Calculated properties

SiMe3(NMe2) adsorbed on bare θ-TaN(0001), ending in Ta, coverage 1.12 × 10¹⁴ cm⁻², molecular state
functional: r2SCAN+rVV10
remark: the surface is metastable, as it has a lower form; at best metastable, as a reacted form is lower in r2SCAN+rVV10
shortest C(adsorbate)-Ta(surface) bond length: 2.75 Å
shortest N(adsorbate)-Ta(surface) bond length: 2.45 Å
shortest H(adsorbate)-Ta(surface) bond length: 2.23 Å
maximum change in Si–N bond length upon adsorption: 0.094 Å
maximum change in C–N bond length upon adsorption: 0.038 Å
maximum change in C–H bond length upon adsorption: 0.028 Å

amorphous indium zinc oxide with an atomic In:Zn ratio of 5:1, In atom (bonded to 5 O at 2.11 to 2.17 Å), melt-quench model no. 2, without defects
functional: HSE06 on r2SCAN geometries
remark: such values missed their lab check, which had only other elements; a learned potential made the glass
¹¹⁵In NQCC (C_Q): -176 MHz

bare AlN(10-10), Hf atom (bonded to 4 Cl, and to 2 N of the surface) of intact adsorbed HfCl4, coverage 1.08 per nm²
functional: r2SCAN ΔSCF on r2SCAN+rVV10 geometries
remark: not checked against measurements; less sure, as electrons probably drifted into a level that the hole pulls down; less sure for a transition metal in a compound
Hf 4f7/2 chemical shift referenced to the hafnium atom bonded to 4 Cl in the free HfCl₄ molecule: -1.92 eV
final-state component ΔE_final of the Hf 4f7/2 shift from Hf bonded to 4 Cl in HfCl₄ gas: -1.65 eV

gaseous Pt(CO)3(NH3), name: amminetricarbonylplatinum
functional: ωB97M-V//ωB97X-D3(BJ)
C-centred 2p character of the orbital holding the additional electron in the fragmented anion: 62 %
O-centred 2p character of the orbital holding the additional electron in the fragmented anion: 23 %
fraction of the fragmented anion's excess-electron orbital lying outside the occupied free-atom shells: 13 %
root-mean-square radius of the orbital occupied by the excess electron in the dissociated anion: 2.4 Å